Ru3Ni2Sc6 (No. 71) by DFT (LDA) => electronic density of states near the Fermi level (within about 0.4 eV) 0.553 states/eV per atom
LiCoN (Pmn21), +1.5% biaxial strain in the (010) plane by PBEsol+DMFT => calculated energy band gap 0.00 eV